| crystal | symmetry | case | functional | remark | result |
|---|---|---|---|---|---|
| an adlayer of MeCp on Al/Sc-terminated Al3Sc(111) | - | 1.16 nm² cell | RPBE//rev-vdW-DF2 | not checked against measurements | E_f per adsorbate at 0.9 nm⁻² (average, referenced to CH4(g) and H2(g)) 6.64 eV; E_f per adsorbate at 1.7 nm⁻² (average, referenced to CH4(g) and H2(g)) 6.79 eV; E_f per adsorbate at 2.6 nm⁻² (average, referenced to CH4(g) and H2(g)) 7.01 eV |
| α-GeTe | R3m | I on Te's site | r2SCAN+rVV10 | - | Bader charge of the I atom in charge state +1 -0.35 e |
| a free-standing (100) film of 8 cation layers cut from tetragonal (P42/nmc) HfO2 | - | indexed on a 3.6 × 3.6 × 5.2 Å cell, with 3 H2O taken up on each face per 37 Å² cell | PBEsol on r2SCAN+rVV10 geometries | not checked against measurements; it may have no barrier to the lower form; only metastable | energy above the monoclinic bulk (space group P21/c), with H2O referenced to the free molecule at 0 K 42.4 meV per cation |
| amorphous In-Ga-Zn oxide (In:Ga:Zn = 2:1:1) | - | In atom (bonded to 6 O; to 5 O without the defect; 3.79 Å from the defect) at an O vacancy (charge +2; the missing O was bonded to 2 In and 1 Ga; nearest metals In at 2.3 Å, Ga at 2.4 Å, In at 2.4 Å, In at 2.7 Å and Ga at 3.5 Å) | DFT-r2SCAN | such values missed their lab check, which had only other elements; a learned potential made the glass; includes a lasting rearrangement of the glass | ¹¹⁵In NQCC (C_Q) 183 MHz; electric field gradient asymmetry parameter 0.87 |
| nickel disilicide | Fm-3m | freestanding 1.71 nm (110) film, conduction along [1-10] at 300 K, 9 atomic planes thick | RPBE on rescaled r2SCAN geometries | not checked against measurements | conductance per unit width in the ballistic limit (Fermi energy shifted by -0.2 eV) 8.73 G₀/nm; conductance per unit width in the ballistic limit (Fermi energy shifted by -0.1 eV) 9.99 G₀/nm; conductance per unit width in the ballistic limit (Fermi energy shifted by +0.1 eV) 9.97 G₀/nm; conductance per unit width in the ballistic limit (Fermi energy shifted by +0.2 eV) 11.2 G₀/nm |
| gas-phase reaction Mn(CO)4 → Mn(CO)3 + CO | - | - | PBE0-D3(BJ) | this method missed its lab check; the functionals disagree widely; a ground state's spin is unsure | DH_298 (bond dissociation enthalpy) 128.5 kJ mol⁻¹; reaction entropy at 298 K and 1 bar 177 J/(mol K) |
| OH-terminated amorphous Al2O3 (7.2 OH nm⁻²) | - | inhibitor layer of 1,2-ethanedithiol (bound by ethanedithiol + OH* → C2H5S2* + H2O), 1.11 nm² supercell, coverage of 0.9 molecules/nm² | r2SCAN+rVV10 | one patch of a glass that a learned potential made; the slab has a lower form | vdW surface coverage fraction 0.28; maximum gap diameter, d_max 7.8 Å; average adsorbate height above the surface (to the top atom of each molecule) 2.9 Å |
| quartz (silicon(IV) oxide) | P3_221 | F_O center, q = -1, point group C1 | DFT-r2SCAN | - | d(F–Si) at the defect 1.710 Å; net spin magnetic moment 0 μB |
| m-ZrO2 (-111) slab in vacuum (P21/c, 6 cation layers) | - | no surface passivation, Sr incorporated on Zr sites of the uppermost cation layer, 1 per 44 Å² cell along with 1 oxygen vacancy | r2SCAN on r2SCAN+rVV10 geometries | not checked against measurements | E_sol vs. SrO (rock salt, consumed) and ZrO2 (monoclinic, released) -0.867 eV per Sr; doping-induced shift of the dopant-side vacuum level relative to the far-side vacuum level -1.25 eV |
| Si42C10O64 model of amorphous silicon oxycarbide containing 9 at.% carbon and no hydrogen | - | one triplet O2 molecule, at the bottleneck of a single glass model, ring made of 6 Si, 1 C and 5 O, centered 1.7 Å from the nearest atom of the undeformed glass, closest gas–glass pair O–O at 2.31 Å | r2SCAN+rVV10 | the glass is a bond-switching model; the search can miss sites where the gas takes an electron or reacts | distance covered in the barrier-crossing hop 8.2 Å; maximum host-atom displacement between the endpoints of the migration step 0.0 Å; saddle-point energy of that single hop relative to its higher-energy endpoint (lower-precision settings) 2.41 eV; saddle-point energy of that single hop relative to its lower-energy endpoint (lower-precision settings) 2.43 eV |
| reaction cyclo[CCCHCHCH]* → CHCHCHCC* on Al-terminated θ-CuAl2(001) | - | - | harmonic transition-state theory on optB88-vdW//rev-vdW-DF2 | the same calculation in rev-vdW-DF2 missed its lab check on barriers; the surface itself rearranges | log10 of the forward rate constant in s⁻¹ at 200 °C -3.1; log10 of the forward rate constant in s⁻¹ at 300 °C -0.3; log10 of the forward rate constant in s⁻¹ at 400 °C 1.8 |
| Os adatom on OsAl(100) (CsCl-type, Al-terminated) | - | without reconstruction, thermodynamically most stable termination | PBEsol + transition-state theory with r2SCAN vibrations | the same calculation in r2SCAN missed its lab check on pure metals' adatoms | decimal logarithm of the defect diffusivity in cm²/s at 300 °C -15.5; base-10 logarithm of the surface mass-transport coefficient δD in cm³ s⁻¹ at 100 °C, stoichiometric material -58.8; base-10 logarithm of the surface mass-transport coefficient δD in cm³ s⁻¹ at 300 °C, stoichiometric material -40.9; base-10 logarithm of the surface mass-transport coefficient δD in cm³ s⁻¹ at 400 °C, stoichiometric material -36.0 |
| alpha-AlF3 (01-12) slab with one surplus AlF3 formula unit on the surface | - | ligand transfer F* + SiCl4 → Cl* + SiFCl3, which hands Cl to the added Al atom (originally bonded to 5 F; already with 2 Cl in place of as many F), 1.92 nm² surface cell | rev-vdW-DF2//r2SCAN+rVV10 | not checked against measurements | adsorption energy E_ads prior to reaction, with negative values for exothermic adsorption -0.52 eV |
| SiO2 on Si3N4 | - | Si atom (bonded to 1 O at 1.65 Å and 3 N at 1.65 to 1.75 Å; 1.6 Å from the defect's centre; 0.3 Å into the amorphous SiO2 from the interface) at an O vacancy (charge 0; 1.4 Å into the amorphous SiO2 from the interface) in a stack | r2SCAN ΔSCF on HSE06 geometries | atoms' shifts narrowly missed their lab check; one small model of the interface; atoms move off their sites; the frozen core made Si's shifts 12% too large in test molecules; includes this model's interface dipole | Si 2p core-electron binding energy shift (ΔCEBE), zeroed at the interior average of the amorphous Si3N4 film without the defect -0.37 eV |
| S-adsorbed Ir(111) (θ = 1.3 S/nm², initially adsorbate-free surface) | - | removal of one surface atom as Ir(g), 0.76 nm² surface cell | r2SCAN+rVV10 | not checked against measurements; an upper bound | removal energy at the easiest site found, with any ligands taken from the surface 9.75 eV |
| a-InGaO (In:Ga = 1:1) | - | Ga atom (neighbours O at 1.86, 1.87, 1.88 and 1.94 Å; nearest metal Ga at 2.81 Å; 1.96 Å from the defect) at an O vacancy (charge +1; the missing O was bonded to 1 In and 2 Ga; nearest metals Ga at 1.9 Å, Ga at 2.0 Å, In at 2.5 Å, In at 2.9 Å and Ga at 3.2 Å) | DFT-r2SCAN | a learned potential made the glass; it may ionize in a larger cell; this form is never the stable one in HSE06 | site-projected s spin magnetisation (PAW sphere) 0.013 electrons; l = 1 projected spin population in the atom's PAW augmentation sphere 0.026 electrons; on-site d spin population (PAW sphere) 0.013 electrons |
| non-crystalline InGaZnO4 formed by cooling at 270 kelvin per picosecond | - | In atom (bonded to 6 O; 3.59 Å from the defect) at an O vacancy holding two H (charge 0; as two H on metals; the missing O was bonded to 2 In, 1 Ga and 1 Zn; nearest metals Ga at 1.8 Å, In at 2.2 Å, In at 2.3 Å, Zn at 2.3 Å and In at 3.6 Å) | DFT-r2SCAN | not checked against measurements; a learned potential made the glass; with the core hole its sign may differ | initial-state In 1s core-level binding energy shift relative to the In average in the defect-free film -0.10 eV; initial-state contribution to the In 1s binding energy shift, referenced to the same atom with no defect present 0.08 eV |
| isolated neutral I–Ba atom pair | - | energies in the center-of-mass system, classical scattering by the repulsive branch of the lowest state identified | scalar-relativistic CCSD(T) | not checked against measurements; less sure, as one determinant describes the pair poorly | σm at 1000 eV 2.22 Å²; σm at 3000 eV 1.16 Å² |
| a vacancy of O at the 180° domain wall on (010) in polar orthorhombic (Pca21) Hf0.5Zr0.5O2 | - | with the tetragonal pattern kept and the polar layers in register, cations ordered in planes that alternate along c, charge +2, defect at (0.25, 0.75, 0.25) of the non-polar parent's cell, 3-fold O site, one defect per 53 Å² of wall, wall moving with oxygen staying in its cation tetrahedron | LDA on r2SCAN+rVV10 geometries | not checked against measurements | domain-wall motion barrier without the defect, for the same wall area 0.080 eV |
| magnesium-doped tetragonal Hf0.5Zr0.5O2 (space group P42/nmc) with Mg on 6.25% of its cation sites and compensating vacancies on 3.12% of its O sites | - | coherent with the (001) plane of the polar phase at +2% biaxial strain, in its own most stable orientation, one SQS supercell (Hf15Zr15Mg2O62) | DFT (LDA) | not checked against measurements; the tetragonal cell is distorted, and is tetragonal only on average | minimum pseudocubic lattice parameter 4.970 Å; intermediate pseudo-cubic cell parameter 5.102 Å; longest pseudocubic lattice parameter 5.270 Å |
| reaction [Al(OH)3–NH2]⁻(aq) + OH⁻(aq) (Al–N cleavage, cluster model of AlN in base) | - | 1 M etchant, +3 explicit H2O, hydrolytic cleavage | DLPNO-CCSD(T)/CBS//B3LYP-D4 plus ωB97M-V/SMD solvation | this method missed its lab check; the change with temperature is unreliable; continuum solvation is poor at so high a charge; the metal has fewer neighbors than in many solids, so may react far more easily than its film; the metal may hold too few waters; ωB97M-V's barriers on metals are below measured ones | log10 of the Eyring rate constant per bond (s⁻¹) at 80 °C and 1 M etchant 11.2 |
| the gas-phase reaction GaMe2Cl + HF → GaMe2F + HCl | - | - | ωB97M(2)//PBE0-D3(BJ) | - | ΔrH(298 K) 24.4 kJ mol⁻¹ |
| gaseous NiCl2(NH2Me) | - | - | PBE0-D3(BJ) | - | magnitude of the dipole moment 5.42 D; E_HOMO -7.77 eV; computed ΔE_HOMO-LUMO 4.56 eV; E_ZPVE 184.3 kJ mol⁻¹; molar entropy under standard conditions of pressure, 298 K 392 J/(mol K); strongest IR band position (harmonic) 448 cm⁻¹ |
| AlHI2 on the (110) surface of molybdenum | - | - | r2SCAN+rVV10//rev-vdW-DF2 | the same calculation in rev-vdW-DF2 missed its lab check; a bond is so stretched that an adsorbate may be little more than its pieces; some starts fell apart, so it may be short-lived | adsorption energy, with more negative values meaning stronger binding -4.58 eV; formation energy E_f with respect to solid aluminum and gaseous HI and H2 -6.04 eV |
| hydroxylated rutile SnO2(110), with 4.7 terminal OH and 4.7 bridging OH per nm² | - | surface O atom (bonded to Sn, and to Hf of the adsorbate; level with the adsorbate-free surface's top heavy atom) beside the adsorbed product of the step O-H* + HfCl4 → O-HfCl3* + HCl, at a coverage of 0.78/nm² | HSE06 ΔSCF on r2SCAN+rVV10 geometries | its lab check passed, but had no case like this; the product may have lower forms | BE(O 1s) relative to E_vac of the surface prior to adsorption (single-line experimental calibration) 535.19 eV; XPS chemical shift of O 1s from the substrate component -0.84 eV |
| the gas-phase dissociation AlH2(OSiH3)⁺ → AlH(OSiH3)⁺ + H | - | - | ωB97M-V//ωB97X-D3(BJ) | not checked against measurements | energy change on dissociation at 0 K 0.19 eV |
| clean Cu(111) | - | reaction [C4H9S]* + MoO2Cl2 → Cl* + [C4H9S]MoO2Cl at a full inhibitor layer of butanethiol (bound by BuSH → C4H9S* + ½ H2; 6.1 per nm²), less one molecule per cell,, 1.48 nm² supercell | rev-vdW-DF2//r2SCAN+rVV10 | not checked against measurements; the top may be a constrained point on the way into the layer | ΔE‡ relative to the separated reactants -0.42 eV |
| reaction W((CH3)3CN)2(N(CH3)2)* → W((CH3)3CN)2* + N(CH3)2* on W(110) | - | - | rev-vdW-DF2 | this method missed its lab check | forward barrier Ea,fwd, referenced to the adsorbed reactant 0.96 eV |
| porous organosilicate glass (SiCOH) with a CH3:Si ratio of 2:3 (Si27C18O45H54 model) | - | reaction Si-CH3 + NH3 → Si-NH2 + CH4 of one molecule with one Si-CH3 bond, at one 1.84 Å bond picked for a low transition state and for a low product, with the attacked Si bonded to 3 O and 1 C, and the leaving C to 3 H and 1 Si at angles of 111°, 111° and 111° to the bond | r2SCAN on r2SCAN+rVV10 geometries | the same calculation in r2SCAN+rVV10 missed its lab check on reaction energies; the glass is a bond-switching model | energy of reaction (referenced to the free gas and pristine glass, with the byproduct desorbed to the gas phase, negative when favorable) -0.81 eV |
| perovskite SrTiO3 with 2 Ti replaced by Sn in a supercell of 8 formula units | - | one quasi-random cell, stress-free, space group Cc, pseudocubic axes a ≤ b ≤ c, single domain at 0 K and fixed strain | DFT-PBEsol | the same calculation in r2SCAN+rVV10 missed its lab check; a very soft mode makes the permittivity uncertain along one axis; functionals disagree over twofold along one direction; the cell is polar, so this may be a frozen ferroelectric's response; omits the quantum motion that keeps real SrTiO3 non-polar | orientationally averaged static dielectric constant 247; static dielectric constant ε0 in the a direction 63.6; static dielectric tensor component εbb 339; static permittivity parallel to the c axis 339 |
| gas-phase dissociative ionization e⁻ + InMe2(NHMe) → InMe(NHMe) + CH3⁺ + 2 e⁻ | - | - | r2SCAN-D4//ωB97X-D3(BJ) | not checked against measurements | thermochemical threshold at 0 K 12.58 eV |
| CoCl2(10-14) surface | - | reaction Co(THF)* + 2 Cl* → Co vacancy + CoCl2(THF)(g) at a top Co atom (originally bonded to 5 Cl), 1.49 nm² surface cell | rev-vdW-DF2//r2SCAN+rVV10 | not checked against measurements | energy required for desorption of the etch product 2.11 eV |